Computed values

## ordered Hg₀.₅Zn₀.₅S (space group P3m1, no. 156)
PET-MAD-S 1.6 (machine-learned potential) results
elastic constant C44: 17.30 GPa

## Sn2S3Se (space group R-3m)
DFT (PBEsol) results
elastic constant C44: 24.17 GPa
Poisson's ratio (Hill average): 0.235
longitudinal speed of sound in a polycrystal: 3.933 km/s
transverse speed of sound in a polycrystal: 2.313 km/s
elastic Debye temperature: 264.8 K

## Sc₄SbAs₃Se₈Te₄ (space group R3m, no. 160)
PET-OMAD-S+D3(BJ) (machine-learned potential) results
elastic constant C44: 52.05 GPa
highest zone-centre vibration of the computed cell: 275.3 cm⁻¹
energy of mixing from ScSbSe2Te and ScAsSe2Te in the R3m structure: 2.568 meV/atom
Poisson's ratio (Hill average): 0.240

## Ba3HfO5 (space group I4/mcm)
SevenNet-0 (machine-learned potential) results
elastic constant C44: 26.13 GPa
highest zone-centre vibration of the computed cell: 741.9 cm⁻¹
Poisson's ratio (Hill average): 0.302
longitudinal speed of sound in a polycrystal: 3.786 km/s
transverse speed of sound in a polycrystal: 2.017 km/s
elastic Debye temperature: 249.5 K